PbSn₂ (No. 225), lattice fixed to that of PtSn₂
functional: PBE+SOC
mean carrier speed at the Fermi energy: 11.59 10⁵ m/s